First-principles data

When the dissociation of SiH3CH3* into SiH2CH3* and H* on the Si-terminated (112) surface of tetragonal WSi2 precovered with 14.5 Si/nm² (1.24 nm² cell) is calculated with RPBE//rev-vdW-DF2 (remark: not checked against measurements; the surface itself rearranges; the layer rearranges into a lower form than its reference; an adsorbed state may be short-lived; the search may have missed a lower arrangement of the layer), the ΔE_r (each adsorbed species calculated separately) is -0.99 eV.

When an O atom (bonded to 4 Zn; 3.11 Å from the defect) at interstitial H (charge -1; as H on metal; nearest metals Zn at 1.6 Å, In at 2.2 Å, Zn at 2.4 Å, Zn at 3.1 Å and In at 3.3 Å) in amorphous oxide of In and Zn in the atomic ratio 1:2 is calculated with r²SCAN (remark: such values missed their lab check; a learned potential made the glass; usually not the lowest form at this charge), the NQCC C_Q for ¹⁷O is 2.70 MHz and the η (EFG) is 0.74.

When the reaction Al(CH3CH(CH2)CH3)Cl2* → Al(CH3CH(CH2)CH3)Cl* + Cl* on Al-terminated D023-ZrAl3(110) is calculated with optB88-vdW//rev-vdW-DF2 (remark: the same calculation in rev-vdW-DF2 missed its lab check), the activation barrier relative to the adsorbed reactant is 0.13 eV and the transition-state energy relative to the gas-phase reactant is -1.99 eV.

We ran HSE06 on an O vacancy with added 2 H near the interface of SiO2 on Si(001) (model 3) (5.6 Å into the amorphous SiO2 from interface 1) (remark: one site in one model; includes a wider rearrangement of the stack; not checked against measurements) and found that its binding energy (positive if bound) relative to 2 separate atoms of interstitial H 5.4 Å into the amorphous SiO2 (Fermi level at the VBM of Si) is 2.29 eV, its binding energy (positive if bound) relative to 2 separate atoms of interstitial H 5.4 Å into the amorphous SiO2 (Fermi level at mid-gap of Si) is 3.41 eV and its binding energy (positive if bound) relative to 2 separate atoms of interstitial H 5.4 Å into the amorphous SiO2 (Fermi level at the CBM of Si) is 4.52 eV.